DFT results

r²SCAN run on ordered Zr0.5Ti0.5Pd7 (P4/mmm), neutral vacant Pd site (site 5 of 5), 32-atom host supercell finished: density of states within about 0.4 eV of the Fermi level = 0.850 states/eV per atom
HSE run on YRhPt (C2/m), Ag substituting for Rh, 1 of 12 replaced finished: density of states within about 0.4 eV of the Fermi level = 0.601 states/eV per atom
BEEF-vdW run on Ti3Ta3C4Si2 (P-3m1) finished: density of states within about 0.4 eV of the Fermi level = 0.352 states/eV per atom
r²SCAN run on Zr6FeGa2 (P-62m) (remark: doubtful: the average over energy may be far from the value at the Fermi level itself, and can even change the other way) finished: density of states within about 0.4 eV of the Fermi level = 1.029 states/eV per atom